Compound & Space group & Theory & Result \\
\hline
AgFeF$_{3}$ & No. 65 & r2SCAN+U & density 5.51 g/cm³; energy above competing phases 181 meV/atom; states at Fermi level 0.23 per eV per atom \\
TiNiH & No. 51 & r2SCAN meta-GGA & density 6.27 g/cm³; energy above competing phases 113 meV/atom; cohesive energy 4.27 eV/atom; states at Fermi level 0.47 per eV per atom \\
SiOCl2 & P-1 & r2SCAN+rVV10 & density 2.14 g/cm³; energy above competing phases 16 meV/atom; cohesive energy 4.64 eV/atom \\
MgInI$_{4}$ & No. 16 & r2SCAN+rVV10 & density 4.10 g/cm³; cohesive energy 2.55 eV/atom \\
ErPd2Si & Pnma & r2SCAN meta-GGA & density 9.87 g/cm³; energy above competing phases -8 meV/atom; states at Fermi level 0.33 per eV per atom \\
Cr$_{2}$TiO$_{6}$ & No. 70 & DFT (PBE) & density 4.18 g/cm³; energy above competing phases 81 meV/atom; cohesive energy 5.79 eV/atom; states at Fermi level 0.32 per eV per atom \\
LuYCl$_{6}$ & No. 174 & r2SCAN+rVV10 & density 4.25 g/cm³; energy above competing phases 27 meV/atom; cohesive energy 4.73 eV/atom \\
CaRh$_{6}$As$_{4}$ & No. 187 & r2SCAN meta-GGA & density 9.31 g/cm³; cohesive energy 4.91 eV/atom; states at Fermi level 0.47 per eV per atom \\